First-principles data

CrMnAl (No. 107), iron dopant on a chromium site (FeCr), 1 in 9
functional: GGA-PBEsol
density of states within about 0.4 eV of the Fermi energy: 0.649 states/eV per atom

Co$_5$Pt$_2$Pd (No. 25)
functional: BEEF-vdW
density of states within about 0.4 eV of the Fermi energy: 1.106 states/eV per atom
spin polarization P close to the Fermi level: -60.64 %
maximum local spin moment: 1.788 Bohr magnetons

LaW$_2$Si$_2$C (No. 123), aluminum dopant on a silicon site (AlSi), 1 in 8
functional: MS2
density of states within about 0.4 eV of the Fermi energy: 0.442 states/eV per atom

BaMgPdZn (No. 160)
functional: r2SCAN+D3(BJ)
density of states within about 0.4 eV of the Fermi energy: 0.529 states/eV per atom

Al$_2$AsSb (No. 8), tellurium dopant on an antimony site (TeSb) (site 2 of 3), 1 in 8
functional: GGA-PBEsol
remark: doubtful
density of states within about 0.4 eV of the Fermi energy: 0.304 states/eV per atom

HfTi2Al4 (I4/mmm), In substituting for Al, 1 in 16
functional: MS-PBEl
density of states within about 0.4 eV of the Fermi energy: 0.693 states/eV per atom

Hf$_2$ZrFe$_9$ (No. 166), niobium dopant on a zirconium site (NbZr), 1 in 4
functional: r2SCAN+rVV10
density of states within about 0.4 eV of the Fermi energy: 0.513 states/eV per atom
spin polarization P close to the Fermi level: -15.50 %
net spin magnetic moment per cell: 72.13 Bohr magnetons
maximum local spin moment: 2.600 Bohr magnetons

CoPd5 (R32), Ru substituting for Co, 1 in 4
functional: HSE06 hybrid DFT
density of states within about 0.4 eV of the Fermi energy: 0.571 states/eV per atom
spin polarization P close to the Fermi level: -48.17 %
net spin magnetic moment per cell: 15.76 Bohr magnetons
maximum local spin moment: 2.755 Bohr magnetons

Mo$_2$Rh$_5$Co (No. 38), neutral molybdenum antisite on the rhodium site (MoRh) (site 2 of 3), 32-atom cell
functional: r2SCAN meta-GGA
density of states within about 0.4 eV of the Fermi energy: 0.675 states/eV per atom
spin polarization P close to the Fermi level: 2.62 %
net spin magnetic moment per cell: 5.851 Bohr magnetons
maximum local spin moment: 1.672 Bohr magnetons

Y4Ag (I4/m), Pb substituting for Ag, 1 in 5
functional: HLE17
density of states within about 0.4 eV of the Fermi energy: 1.453 states/eV per atom

ScGeSbSe$_4$ (No. 160), neutral vacancy on the selenium sublattice (VSe) (next to 3 Ge), 28-atom cell
functional: rev-vdW-DF2
density of states within about 0.4 eV of the Fermi energy: 0.358 states/eV per atom

CaAuBi (No. 36), lead dopant on a gold site (PbAu), 1 in 8
functional: rev-vdW-DF2
density of states within about 0.4 eV of the Fermi energy: 0.337 states/eV per atom

Ni$_3$Si$_4$ (No. 166), tin dopant on a silicon site (SnSi) (6-fold site), 1 in 16
functional: TM
density of states within about 0.4 eV of the Fermi energy: 0.314 states/eV per atom

LaRhAl$_5$ (No. 123), neutral interstitial hydrogen (H$_\text{i}$), 28-atom cell
functional: r2SCAN+SOC
density of states within about 0.4 eV of the Fermi energy: 0.284 states/eV per atom

TiNbNi2Si4 (P4mm), neutral Nb vacancy, 32-atom cell
functional: GGA-PBEsol
density of states within about 0.4 eV of the Fermi energy: 0.612 states/eV per atom

SrInBi$_2$ (No. 123)
functional: r2SCAN-L
density of states within about 0.4 eV of the Fermi energy: 0.480 states/eV per atom